| Crystal | Symmetry | System | Method | Result |
|---|---|---|---|---|
| Sb3Sc4Te | #65 | - | GAM | electronic DOS in a window of about ±0.4 eV centered on the Fermi energy 0.368 states/eV per atom |
| Ga7AlN5As3 | Cm | neutral Ga-on-As antisite (site 1 of 3), 32-atom cell | DFT-LDA | electronic DOS in a window of about ±0.4 eV centered on the Fermi energy 0.100 states/eV per atom |
| intermetallic La3Ga3Al | #2 | Gd on the La site (Gd_La) (next to 4 Al and 7 Ga), substituted fraction x = 1/12 | HISS | electronic DOS in a window of about ±0.4 eV centered on the Fermi energy 0.384 states/eV per atom; near-EF spin polarization 6.36 %; net spin magnetic moment per cell 8.597 Bohr magnetons; max. atomic spin moment ms 7.244 Bohr magnetons |
| lanthanum platinum zinc silicide LaPt2ZnSi | #129 | Al on the Zn site (Al_Zn), 12.5% Al-doped | GGA-PBEsol | electronic DOS in a window of about ±0.4 eV centered on the Fermi energy 0.697 states/eV per atom |
| TaZn2Al5 | C2/m | - | r2SCAN meta-GGA | electronic DOS in a window of about ±0.4 eV centered on the Fermi energy 0.342 states/eV per atom |
| yttrium scandium oxide Y2Sc6O | #225 | Ti on the Y site (Ti_Y), substituted fraction x = 1/8 | r2SCAN+D3(BJ) | electronic DOS in a window of about ±0.4 eV centered on the Fermi energy 1.406 states/eV per atom |
| D024 Pd3Zr | - | - | GGA-PBEsol | electronic DOS in a window of about ±0.4 eV centered on the Fermi energy 0.193 states/eV per atom |
| NbWMoS6 | P3m1 | Se substituting for S (site 1 of 6), 1 in 24 | vdW-DF2 | electronic DOS in a window of about ±0.4 eV centered on the Fermi energy 0.263 states/eV per atom |
| iridium platinum germanide IrPt3Ge4 | #6 | neutral Pt monovacancy (V_Pt) (site 1 of 3), supercell of 32 atoms | r2SCAN meta-GGA | electronic DOS in a window of about ±0.4 eV centered on the Fermi energy 0.256 states/eV per atom |
| intermetallic YbCuBi | #36 | - | GGA-PBEsol | electronic DOS in a window of about ±0.4 eV centered on the Fermi energy 3.593 states/eV per atom |
| VMo4GeSi2 | I4/mcm | - | OFR2 | electronic DOS in a window of about ±0.4 eV centered on the Fermi energy 0.589 states/eV per atom |
| copper cadmium indium oxide CuCd6InO8 | #111 | - | r2SCAN+D4 | electronic DOS in a window of about ±0.4 eV centered on the Fermi energy 0.142 states/eV per atom; near-EF spin polarization -55.86 %; max. atomic spin moment ms 0.442 Bohr magnetons |
| tungsten diarsenide (WAs2) | #12 | - | HSE06 hybrid DFT | electronic DOS in a window of about ±0.4 eV centered on the Fermi energy 0.258 states/eV per atom |
| intermetallic BaPdAg2Ga4 | #166 | - | HISS | electronic DOS in a window of about ±0.4 eV centered on the Fermi energy 0.326 states/eV per atom |
| CMoNTa | #156 | neutral native N interstitial (N_i), supercell of 32 atoms | DFT-LDA | electronic DOS in a window of about ±0.4 eV centered on the Fermi energy 0.329 states/eV per atom |
| intermetallic Nb3Cr | #225 | Mn on the Cr site (Mn_Cr), substituted fraction x = 1/8 | HSE12s | electronic DOS in a window of about ±0.4 eV centered on the Fermi energy 0.913 states/eV per atom |